Calculated properties

At the r2SCAN+rVV10 level, the etch step (*O)SiF3 + HCOOH(g) → *OH + SiF3(OCHO)(g) (HCOOH breaking the last Si-O back bond; once the site has reacted with 2 HF) on amorphous SiO2 with 4.1 OH per nm² (at the Si that starts bonded to F at 1.56, F at 1.57, F at 1.57 and O at 1.60 Å, whose 1.60 Å bond breaks, 1.45 nm² cell) (remark: this method missed its lab check on barriers; a higher saddle may lie on the way; one patch of a glass that a learned potential made; one site of one small amorphous model; the saddle covers only a later part of the step; the saddle covers only part of the step; the surface is metastable, as it has a lower form) shows a reverse barrier (from the adsorbed products) of 0.11 eV.

According to r2SCAN+rVV10, the etch step (*Si)2SiF2 + HCl(g) → (*Si)SiClF2 + *SiH (HCl breaking the Si-Si back bond; once the site has reacted with 1 F2) on Si(111):F (1 F per top Si) (1.15 nm² surface cell) (remark: this method missed its lab check on barriers; an adsorbed atom starts beneath the surface; other bonds change too) has a reverse barrier of 1.97 eV.

According to HSE06-D3(BJ)//r2SCAN+rVV10 with a CCSD(T) cluster correction, the etch step (*Si)Ge(OH)3 + H2O(g) → *SiH + Ge(OH)4(g) (H2O breaking the last Ge-Si back bond; once the site has reacted with 2 H2O) on hydrogen-passivated Si0.5Ge0.5(100)-2×1 surface with a single H bonded to every dimer atom (reaction site: Ge, initial bonds to O: 1.78, 1.79 and 1.80 Å, to Si: 2.39 Å, bond broken: 2.39 Å, cell area: 1.22 nm²) (remark: r2SCAN+rVV10 missed its lab check on barriers; a higher saddle may lie on the way; may include the relief of strain in an etched pit; one random arrangement of the alloy; the saddle covers only part of the step) has a reverse barrier (from the adsorbed products) of 2.01 eV.

According to DFT (r2SCAN), an ordinary In-O bond in the near-interface region of a-SiO2 on a-InGaZnO4, model 2 (0.4 Å into the amorphous SiO2 from interface 1, total charge 0, reaction: In-O + H2O → In-OH + H-O) (remark: one path at one site in one model; the bonds that change differ from those named; an end point may not be fully relaxed; the path dips below its end; not checked against measurements) has a reverse barrier of 0.12 eV.

At the r2SCAN+rVV10 level, a Ga DB (As_2O back-bonded) near Al2O3/In0.5Ga0.5As(001) with cation termination (0.5 Å into the In0.5Ga0.5As from interface 2, the lower cation-terminated (001) face of In0.5Ga0.5As against Al2O3, total charge 0, reaction: Ga• + H2O → Ga-OH + H) (remark: one path at one site in one model; the released atom ends up bonded, not free; the products have a lower arrangement; not checked against measurements) shows a reverse barrier of 0.25 eV.

At the RPBE//r2SCAN+rVV10 level, the etch step (*Ge)GeF3 + HF(g) → *GeH + GeF4(g) (HF breaking the last Ge-Ge back bond; once the site has reacted with 2 F2) on Ge(100)-(2×1):F with one F per dimer atom (1.28 nm² surface cell) (remark: r2SCAN+rVV10 missed its lab check on barriers; a higher saddle may lie on the way; may include the relief of strain in an etched pit; the by-product is still bonded) shows a reverse barrier (from the adsorbed products) of 1.18 eV.

At the hybrid DFT (HSE06) level, an N-Si2Ga dangling bond near the polar GaN/Si3N4 interfaces (1.3 Å into the amorphous Si3N4 from interface 1, the Ga face, (0001), of GaN against Si3N4, total charge 0, reaction: N-H + H′2 → N-H′ + HH′) (remark: one path at one site in one model; an end point may not be fully relaxed; more than one step, with one saddle converged; the path dips below its end; not checked against measurements) shows a reverse barrier of 1.23 eV.

According to DFT (r2SCAN), a C dangling bond (backed by three C, a C on a Si site of the top layer) near the interface of SiO2 on the polar faces of 4H-SiC (model 4) (0.9 Å into the 4H-SiC from interface 1, the Si face, (0001), of 4H-SiC against SiO2, total charge 0, reaction: C-H → bare C + H in a nearby bond) (remark: one path at one site in one model; the products have a lower arrangement; the same calculation in HSE06 missed its lab check) has a reverse barrier of 1.04 eV and a reaction energy (final less initial state) of 3.53 eV.

According to r2SCAN+rVV10, the etch step CCl4(g) → CCl3 (on 1 Ru) + Cl (on 1 Ru), where the CCl3 is held only through its Cl, with no bond from its C to the surface (CCl4 breaking its C-Cl bond) on clean (110) surface of RuAl (1.00 nm² surface cell) (remark: not checked against measurements; a far lower form of the product probably exists; its electronic state is in doubt; r2SCAN+rVV10's magnetism here may be an artefact; the product is barely a minimum) has a reverse barrier of 0.03 eV.

According to hybrid DFT (HSE06), regular homopolar Si-Si bond near the Si4O5N2/Si(001) interface (0.1 Å into the amorphous Si4O5N2 from interface 2, total charge 0, reaction: Si-Si + HF → Si-F + H-Si) (remark: one path at one site in one model; not checked against measurements) has a reverse barrier of 1.13 eV.

At the hybrid DFT (HSE06) level, the •Ge≡O3 defect near the GeO2/Ge(001) interface (3.7 Å into the amorphous GeO2 from interface 2, total charge 0, reaction: Ge-H + H′2 → Ge-H′ + HH′) (remark: one path at one site in one model; the products have a lower arrangement; not checked against measurements) shows a reverse barrier of 2.93 eV and a reaction energy (final less initial state) of 0.33 eV.

According to HSE06-D3(BJ)//r2SCAN+rVV10, the ligand transfer F* + AlCl(CH3)2 → Cl* + AlF(CH3)2, which hands Cl to a top Ga atom (originally bonded to 3 F and 2 O; already with 2 Cl in place of as many F) on β-Ga2O3(010) slab with a fluorinated surface holding 11.6 F per nm² (1.37 nm² surface cell) (remark: r2SCAN+rVV10 missed its lab check on barriers; a higher saddle may lie on the way; other bonds change too; the surface is metastable, as it has a lower form) has a reverse barrier (from the adsorbed products) of 0.36 eV.